Within DFT (r2SCAN), YMgAgGa in F-43m is found to have an E$_{form}$ of -0.44 eV/atom.

Within r2SCAN shifted to the HSE06 gap, Ba$_4$Nd$_4$Zn$_3$PtO$_{15}$ in P6$_3$mc is found to have an ordinary index n$_o$ at 589 nm (E ⊥ c) of 2.09 and a refractive index n in the crystallographic c direction at λ = 589 nm of 2.11.